First-principles data

## one Ga atom on unsupported monolayer h-BN with one missing B atom
RPBE on r2SCAN+rVV10 geometries results
remark: the same calculation in r2SCAN+rVV10 missed its lab check
binding energy at the global-minimum site with respect to the free atom, positive if bound: 7.73 eV
transition-state energy relative to the isolated atom, for passage through the sheet: -7.01 eV
energy relative to an adatom on the pristine sheet at its deepest site: -7.81 eV
saddle-point energy for permeation through the sheet, relative to an adatom on the pristine sheet: -7.09 eV

## bare Mo(110), reaction MoOF4 → MoOF3* + F* at a full inhibitor layer of bis(dimethylamino)dimethylsilane (bound by SiMe2(NMe2)2 → SiC6H17N2* + ½ H2; 2.0 per nm²), less one molecule per cell,, 1.54 nm² cell
r2SCAN+rVV10 results
remark: not checked against measurements
E$_{TS}$ relative to the separated reactants: -4.38 eV
activation energy E$_a$ referenced to the adsorbed state: 0.16 eV
reaction energy from the separated reactants to the adsorbed products: -4.71 eV

## loss of a C atom from CCHCHCH(C)O* to the Ru(10-11) surface, leaving CCHCHCHO* + C*
RPBE//rev-vdW-DF2 results
reaction barrier measured from the adsorbed reactant: 0.59 eV

## TiN(111) with a full monolayer of O at the next-layer N lattice sites and 1/3 ML H bonded to O, bis(ethylcyclopentadienyl)ruthenium adsorbed, 0.93 nm² periodic slab model
transition-state theory on optB88-vdW//r2SCAN+rVV10 results
remark: not checked against measurements; crowded by its periodic images
Arrhenius parameter E$_a$ of molecular desorption at 250 °C: 1.33 eV
log10 of the rate constant for non-dissociative desorption in s⁻¹ at 150 °C: 1.8
log10 of the rate constant for non-dissociative desorption in s⁻¹ at 250 °C: 4.9
log10 of the rate constant for non-dissociative desorption in s⁻¹ at 350 °C: 6.9
log10 of the rate constant for non-dissociative desorption in s⁻¹ at 450 °C: 8.4

## gaseous RuCp(CO)2, name: dicarbonyl(cyclopentadienyl)ruthenium
ωB97X-D3(BJ) results
E$_{ZPE}$: 2.784 eV

## Mg/Nb co-substituted wurtzite GaN with cation-site fractions of 33.3% Mg and 16.7% Nb, cell and ions relaxed to zero stress, single Ga$_{24}$Mg$_{16}$Nb$_8$N$_{48}$ SQS cell
GGA-PBEsol results
remark: not checked against measurements
thickness-mode electromechanical coupling coefficient kt²: 11.7 %

## TiN(001)/a-HfO$_2$/TiN(001) MIM structure with 5.2 added oxygen atoms per nm², Hf atom (bonded to 6 O at 1.96 to 2.45 Å; 5.5 Å into the amorphous HfO2 from the electrode's outer plane) in a stack
LAK ΔSCF on r2SCAN geometries results
remark: atoms' shifts narrowly missed their lab check; one small model of the interface; the stack has a lower, rebuilt form; the oxide's binding energies are probably too high
Hf 4f core-level shift relative to the free HfF$_4$ molecule (solid BE from E$_F$, molecular BE from E$_{vac}$): -8.74 eV

## monoclinic HfO2 in P21/c, S on O's site, on the O site with 3 Hf neighbours at a mean 2.08 Å, net spin 1 μB at charge +5 and 0 μB at charge +4
DD-r2SCAN results
remark: it has rearranged away from the named sites; one charge is never the lowest (negative U); the same atoms are lower as another defect; an unsure charge correction; such values missed their lab check
emission bandwidth at 0 K for electron capture by a center of charge +5: 0.50 eV

## amorphous H$_{12}$Si$_{108}$ (a-Si:H, 10 at.% H), one N2 molecule, saddle point at one simulation cell's bottleneck, 11-membered Si ring, centred 1.91 Å from the closest atom of the pristine glass, closest contact N···H 2.22 Å
r2SCAN+rVV10 results
remark: a learned potential made the glass; bonds of the glass change; for the intact gas, which may also react with the glass; the gas is partly an ion, which semilocal DFT favours
total Bader charge of the molecule: -0.38 e
intramolecular bond distance: 1.138 angstrom
max. glass-atom displacement: 1.98 angstrom
glass deformation energy E$_{def}$: 2.11 eV

## reaction 3 Ir(CH2CHCH2)(CO)3(g) + 5 SiH4(g) → Ir3Si5(s) + 3 CH3CHCH2(g) + 9 CO(g) + 17/2 H2(g)
ωB97M(2) with measured sublimation enthalpies and rev-vdW-DF2's formation energy of the solid results
remark: the same calculation in ωB97M-V missed its lab check
heat of reaction at 298 K (ΔH): -1.56 eV

## In$_2$O$_3$(111) (bixbyite, hydroxylated, bridging OH: 3.4 nm⁻²), surface O atom (bonded to H and 2 In; level with the surface's top heavy atom; one of 3 alike)
r2SCAN+rVV10 results
d_O-H: 0.96 angstrom
shortest O-In bond distance: 2.24 angstrom
maximum O–In bond length: 2.29 angstrom

## GaN:Ge (P6₃mc) with [Ge] = 9.2×10²⁰ cm⁻³ (2.08% of N sites), without spin-orbit coupling, periodic arrangement of neutral dopant atoms, undoped bulk r2SCAN cell dimensions
LAK on r2SCAN geometries results
remark: not checked against measurements
mag. moment/dopant: 1 μ_B
site-projected magnetic moment of Ge: 0.28 μ_B
magnetization on the sites adjacent to Ge: 0.15 μ_B

## gas-phase oxygen atom transfer reaction Co(CO)2(NO) + N2O → CoO(CO)2(NO) + N2
PW6B95-D3(BJ) on a saddle from the learned potential OrbMol-v2 results
remark: not checked against measurements; DFT didn't confirm this saddle; spin-contaminated
electronic energy of the singlet transition state relative to the separated reactants: 176.5 kJ mol⁻¹
transition-state electronic energy relative to the separated reactants (triplet path, step 2 of 2): 106.2 kJ/mol

## gaseous Mg(iBu)2
PBE0-D3(BJ) results
molecular dipole moment: 0.27 D
highest occupied molecular orbital eigenvalue, ε$_{HOMO}$: -5.86 eV
calculated frontier orbital energy gap: 5.41 eV
ZPE correction to the electronic energy: 629.6 kJ mol⁻¹
absolute entropy at 298 K (standard state): 468 J/(mol K)
ω of the strongest IR band (harmonic): 3081 cm⁻¹

## zincblende GeSi, platinum replacing silicon (Pt$_\text{Si}$), ordered cell, neutral defect
r2SCAN + T-matrix and Boltzmann transport results
remark: this method missed its lab check; may not be converged in the phonon mesh; rough, as its electronic state depends on the k-points; the real, disordered material conducts heat much less well; rough, as an atom is too loosely held to be harmonic
critical defect concentration for a 10% drop in κ$_L$ at room temperature: 3.7e+17 per cm³
critical defect concentration for a 50% drop in κ$_L$ at room temperature: 7.6e+18 per cm³

## amorphous oxide with a metal composition of In:Ga:Zn = 3:1:2, O atom (bonded to 2 In and 1 Zn; 3.02 Å from the defect) at an O vacancy holding one H (charge +1; as H on metal; the missing O was bonded to 1 In, 1 Ga and 2 Zn; nearest metals Zn at 2.0 Å, Zn at 2.0 Å, In at 2.5 Å, Ga at 2.9 Å and Ga at 3.2 Å)
HSE06 on r2SCAN geometries results
remark: such values missed their lab check; a learned potential made the glass
¹⁷O quadrupole coupling constant (C_Q): 4.54 MHz

## tetragonal (P42/nmc) ZrO2 with Pr on 6.25% of the cation sites and compensating vacancies on 1.56% of the O sites, stress-free, one quasi-random Zr30Pr2O63 cell
r²SCAN results
remark: not checked against measurements
average high-frequency dielectric constant ε$_∞$: 5.01

## Os in P6$_3$/mmc, hexagonal, Al in solid solution
RPBE on r2SCAN geometries results
remark: the same calculation in r2SCAN missed its lab check on differences between solutes
equilibrium activation enthalpy of vacancy-assisted diffusion, with its most stable site as the zero of energy: 5.57 eV

## rupture of the Si–N linkage of SiF$_3$-N(SiH$_3$)$_2$, a molecular model of silicon nitride, by F⁻ together with NH$_4$⁺ in aqueous medium, associative reaction path, 1 M etchant as a preformed complex, 3 added explicit waters
ωB97M-V/SMD//B3LYP-D4 results
remark: this method missed its lab check
relative electronic energy of the pre-reactive complex (separated reactants set to zero): -29.1 kJ mol⁻¹
ΔE$_{elec}$ of the first intermediate (adduct) vs. separated reactants: -102.6 kJ mol⁻¹
electronic energy of the second transition state (formation of the Si–O bond) with respect to the isolated reactants: -79.8 kJ mol⁻¹
E$_{elec}$ rel. to isolated reactants (2nd intermediate, adduct): -91.5 kJ mol⁻¹
E$_{elec}$(TS3, H transfer) − ΣE_elec(isolated reactants): -59.9 kJ mol⁻¹
ΔE(IM3, adduct) relative to separated reactants: -74.4 kJ mol⁻¹

## gas-phase reaction Si(OMe)3(SMe) → Si(OMe)3 + SMe
ωB97M(2)//PBE0-D3(BJ) results
remark: not checked against measurements
BDE at 298 K: 392.8 kJ mol⁻¹

## Mn_W+V_Se defect complex in free-standing 2H-WSe$_2$ single layer
HSE results
remark: such values missed their lab check
(+1/0) CTL above the VBM: 0.16 eV
donor ionization energy (+1/0): 1.92 eV
defect level ε(+1/0) with respect to the vacuum level: -5.32 eV
acceptor ionization energy (0/−1): 1.32 eV
(0/−1) CTL below the CBM: 0.76 eV
defect level ε(0/-1) with respect to the vacuum level: -4.16 eV

## a-In-Ga-Zn-O (In:Ga:Zn = 3:2:1) containing an O_i defect, at a site where it rests at charge 0 as a peroxide ion, with O bonded to In at 2.14 Å, In at 2.14 Å, and O bonded to Zn at 1.96 Å, In at 2.24 Å, Zn at 2.30 Å, Fermi level at the conduction band minimum, against ½O2
HISS results
remark: a learned potential made the glass; not checked against measurements, and a related check on crystals missed; one site in one model
defect formation energy E^f[X^q] for q = 0: 1.19 eV
defect formation energy E^f[X^q] for q = -2: -1.80 eV

## α-cristobalite SiO2(101) with 4.9 single silanols per nm², band of the O-H stretch of hydrogen-bonded OH bonded to Si (the higher in wavenumber of 2 such; one mode per cell) at the reacting site after the step O-H* + HfCp(NMe2)3 → O-Hf(C5H5)(NMe2)2* + HNMe2, 1.6 nm² cell
GGA-PBEsol results
remark: not checked against measurements; the product may have lower forms
IR band intensity per simulation cell (electric field along the surface normal): 22 km/mol

## a-Al$_2$O$_3$ with an OH site density of 7.2 sites/nm², full inhibitor layer of benzoic acid (bound by PhCOOH + OH* → C7H5O2* + H2O), surface cell area 1.11 nm², 4.5 molecules nm⁻²
ωB97M-V//r2SCAN+rVV10 results
remark: r2SCAN+rVV10 missed its lab check on layers' densities and losses; one patch of a glass that a learned potential made; the slab has a lower form
mean reaction energy, ΔE$_{rxn}$, per molecule: -0.79 eV
reaction energy of re-inserting the least stable molecule into the layer: -0.86 eV